Q: What does HSE06 give for the InPd2Zr3 (110) surface (P4/mmm, no. 123) (8.9 Å thick film)?
A: The E_vac − EF is 3.81 eV.